GGA-PBEsol gives the (100) facet of FeCoNi [I4mm] (6.1 Å film) a work function φ of 4.46 eV.
revPBE gives substitutional Au on the Ni site in NiZnSb [F-43m] (1 in 8) a D(E) averaged from about 0.4 eV below to about 0.4 eV above E<sub>F</sub> of 0.338 states/eV per atom.
PBE+D3(BJ) gives Fe substituting for Mo (next to 6 Se) in Mo2SSe3 [P3m1] (1 in 8) a cell length a of 3.244 Å, a length of lattice vector c of 12.51 Å, a ⟨d⟩ from the doped site to its 6 NNs of 2.445 Å and a ΔV<sub>atom</sub>/V<sub>atom</sub> of -0.436 %.
GGA-PBEsol gives the (11-20) facet of ordered In<sub>0.5</sub>Ga<sub>0.5</sub>As<sub>0.5</sub>Sb<sub>0.5</sub> [P3m1] (6.4 Å film) a surface formation energy of 0.50 J m⁻².